Computed values

formula  symmetry  theory  remark  formation energy per atom [eV per atom]  experimental value
Na2GaAlO4  I-4  DFT (r2SCAN)  -  -2.47  -
CuPd2Hf  I4/mmm  DFT (r2SCAN)  -  -0.65  -
Hg2Mg3Se5  I-4m2  DFT-PBEsol  -  -0.80  -
MoW4Ta  Cmm2  vdW-DF  doubtful: it includes the strain energy of another functional's geometry  -0.02  -
CoAl3  Cmcm  SevenNet-0 (machine-learned potential)  -  -0.31  CoAl3 (phase not stated): formation enthalpy -36.4 kcal/mol (298 K)
TaGaBa2O6  P4/mmm  DFT (LDA)  doubtful: it includes the strain energy of another functional's geometry  -3.09  -
Zn2SeTe  Pmc2_1  DFT-PBEsol  -  -0.51  -
In4BP2As3  R3m  DFT-PBEsol  -  0.03  -
SnPd2AgAu2  P-4m2  PET-OMat-S (machine-learned potential)  -  -0.03  -
NaScIn2Cl6  R3  hybrid DFT (HSE06)  -  -1.69  -
GaIrLa2Sb  P4/mmm  MACE-MPA-0 (machine-learned potential)  -  -0.77  -
Sr3STe2  I4/mmm  PET-OMat-S (machine-learned potential)  -  -1.83  -
Rh2MgCaN2  P4/mmm  DFT (r2SCAN)  -  -0.47  -
Al3CuSc2  P-6m2  MACE-MPA-0 (machine-learned potential)  -  -0.43  -
Al7P2As3Sb2  R3m  AM05  doubtful: it includes the strain energy of another functional's geometry  -0.30  -
Ba3MgCd2O6  C2  DFT-PBEsol  -  -2.10  -
diantimony pentasulfide (Sb2S5)  C2/c  r2SCAN-L  -  0.01  -
Al2C  P6_3/mmc  DFT (r2SCAN)  -  -0.11  -
NaYS2  R-3m  DFT-PBEsol  -  -1.89  -
Mo2NbTa  C2/m  AM05  -  -0.08  -
PdZr3  Pm-3n  rSCAN  -  -0.32  -
Al3Pt2Pd  P4/mmm  hybrid DFT (HSE06)  -  -1.09  -
Zn2Au2SrMg  P-3m1  hybrid DFT (HSE06)  doubtful: it includes the strain energy of another functional's geometry  -0.51  -
AgKTe  P-6m2  RPA@r2SCAN  -  -0.73  -